HSE06 hybrid DFT gives GaAl3O6 in Cm a formation energy of -2.83 eV/atom.
r2SCAN meta-GGA predicts that Zr6AlO in R-3 has an average volume per atom of 19.8 A^3/atom.
r2SCAN meta-GGA gives BiSn4PTe4 in R3m a ρ_calc of 6.54 g cm⁻³ and an atomisation energy per atom of 2.96 eV/atom.
linear response in r2SCAN gives NdRhGe3 in I4mm a total EPC strength of 0.42.
HSE06 hybrid DFT predicts that CsRbIr2Ta2O12 in Imm2 has a calculated band gap of 1.42 eV.
Boltzmann equation in PET-OMat, on a structure that the potential relaxed and DFT didn't gives Ni7O10 in P2/m (temperature: 300) a mean lattice thermal conductivity κL at room temperature (BTE, machine learning potential) of 13.52 W m-1 K-1, a lattice thermal conductivity along the most conductive direction at room temperature from the Boltzmann transport equation with a machine-learned potential of 25.56 W m-1 K-1, a κL along the lowest-κ direction at room temperature (MLIP, BTE) of 6.18 W m-1 K-1, a κph anisotropy ratio (max/min, 300 K, MLFF + BTE) of 4.14, an average isotopically pure lattice thermal conductivity at room temperature (BTE, machine-learning potential) of 14.07 W m-1 K-1 and a mean relative phonon linewidth at room temperature (BTE, machine-learning potential) of 1.20 %.
r2SCAN meta-GGA gives BaNi2P8 in Imm2 a formation energy of -0.38 eV/atom.
r2SCAN meta-GGA gives Ta2IrC in R-3m a calculated band gap of 0.00 eV.